Computed values

SiMe2(NMe2)2 adsorbed on dried amorphous SiO2, with strained, exposed Si and 1.4 free OH per nm² (molecular adsorption, coverage 0.69 nm⁻²) was studied in RPBE-D3//r²SCAN+rVV10 (remark: the same calculation in r2SCAN+rVV10 missed its lab check; one small patch, and a learned potential made the glass; the surface is metastable, as it has a lower form), where its adsorption energy (negative if bound) equals -1.68 eV.